DFT results

Q: What does CHGNet 0.3.0 (machine-learned potential) give for MoN2V (P-3m1) (+3% (0001) biaxial strain, out-of-plane dimension fixed)?
A: The energy relative to the unstrained cell is 27.48 meV/atom and the mean in-plane stress, positive in tension is 14.68 GPa.

Task: estimate the MACE-MPA-0+D3(BJ) (machine-learned potential) result for β-InSe ((0001) biaxial strain, ε = +0.5%).
Answer: energy relative to the unstrained cell 0.405 meV/atom and mean in-plane stress, positive in tension 0.420 GPa

Task: estimate the DFT (PBEsol) result for beta-Ge3N4 ((0001) biaxial strain, ε = +1.2%) (remark: doubtful).
Answer: energy relative to the unstrained cell 4.082 meV/atom

Task: estimate the EAM (force field) result for Ti4CoNiCu2 (P4mm) (+2.4% biaxial strain in the (110) plane).
Answer: energy relative to the unstrained cell 10.56 meV/atom and mean in-plane stress, positive in tension 4.570 GPa

Q: What does PW91 give for BaO6PbZr2 (Pmm2) ((001) biaxial strain, ε = +2%)?
A: The energy relative to the unstrained cell is 9.797 meV/atom and the mean in-plane stress, positive in tension is 5.149 GPa.

Task: estimate the MACE-MPA-0 (machine-learned potential) result for Si3GeSn2 (Cm) (-2.25% uniaxial strain along [001]).
Answer: energy relative to the unstrained cell 2.986 meV/atom and uniaxial stress, positive in tension -1.670 GPa

Q: What does PET-OMat-S (machine-learned potential) give for C5NNb8 (Cmmm) (-1.5% (010) biaxial strain, out-of-plane dimension fixed)?
A: The energy relative to the unstrained cell is 11.90 meV/atom and the mean in-plane stress, positive in tension is -10.54 GPa.

Q: What does PET-OMAD-S (machine-learned potential) give for GeO4Si (C222_1) (uniaxial strain ∥ [001]: +2%, transverse dimensions constant)?
A: The energy relative to the unstrained cell is 0.662 meV/atom and the uniaxial stress, positive in tension is 0.752 GPa.